Q: What does r2SCAN+rVV10 give for a polar o-phase (Pca21) Hf$_{0.5}$Zr$_{0.5}$O$_{2}$(001) capacitor with NiO$_{2}$-terminated LaNiO$_{3}$(001) top and bottom electrodes shorted together (8 cation planes thick, ordered alloy, cubic perovskite LaNiO3 strained to fit the film, abrupt single-domain model, polarization counted from cubic fluorite, at the interface that the polarization points toward) (remark: not checked against measurements; the electrode is strained by up to 6.2%; an electrode reconstructed)?
A: The areal density of Zr(film)–La(electrode) contacts is 3.8 per nm², the minimum distance between Zr in the film and La in the electrode is 4.11 Å and the average Zr(film)–La(electrode) contact distance is 4.11 Å.